Simulation summary

formula & system & method & remark & result \\
\hline
amorphous As$_8$Ge$_{17}$Se$_{75}$ & - & r²SCAN+rVV10 & a learned potential made the glass & density ρ 4.17 g/cm3 \\
amorphous Hf$_{0.78}$Si$_{0.22}$O$_x$N$_y$ (N/(N+O) = 0.5) & - & r²SCAN+rVV10 & a learned potential made the glass; this method failed its lab check; its conductivities tend to be low & AF thermal conductivity at 100 K 0.352 W/m·K; AF thermal conductivity at 150 K 0.478 W/m·K; AF thermal conductivity at 200 K 0.579 W/m·K; AF thermal conductivity at 250 K 0.655 W/m·K; AF thermal conductivity at 400 K 0.788 W/m·K; AF thermal conductivity at 500 K 0.832 W/m·K \\
amorphous As30Se39Te31 & - & r²SCAN with HSE06's shift & a learned potential made the glass; this method failed a lab check: Tauc gap, between like materials & calculated band gap energy by the Tauc method 1.011 eV \\
amorphous Al$_8$B$_{15}$Fe$_{67}$Mo$_{10}$ & - & DFT-r2SCAN & a learned potential made the glass; this method failed its lab check & lattice thermal conductivity at room temperature 0.85 W/m·K \\
amorphous Si61Y39 oxide & - & r²SCAN with HSE06's shift & a learned potential made the glass & calculated band gap energy by the Tauc method 6.445 eV; refractive index n at λ = 633 nm 1.687 \\
amorphous WO3 & As on W's site & DFT-HSE06 & this method missed its lab check; a learned potential made the glass & standard deviation of the vertical 0 → -1 trap level above the valence band edge, taken over sites 0.31 eV; standard deviation of the vertical -2 → -1 trap level above the valence band edge, taken over sites 0.78 eV; standard deviation of the vertical -3 → -2 trap level above the valence band edge, taken over sites 0.42 eV \\
amorphous In$_{0.76}$Ga$_{0.18}$Zn$_{0.06}$O$_{1.47}$ & - & r²SCAN+rVV10 & a learned potential made the glass; this method failed its lab check; its conductivities tend to be low & AF thermal conductivity at 100 K 0.447 W/m·K; AF thermal conductivity at 150 K 0.579 W/m·K; AF thermal conductivity at 200 K 0.668 W/m·K; AF thermal conductivity at 250 K 0.730 W/m·K; AF thermal conductivity at 400 K 0.822 W/m·K; AF thermal conductivity at 500 K 0.850 W/m·K \\
amorphous Si$_{0.82}$Y$_{0.18}$O$_x$N$_y$ (N/(N+O) = 0.39) & - & r²SCAN+rVV10 & a learned potential made the glass & density ρ 3.19 g/cm3 \\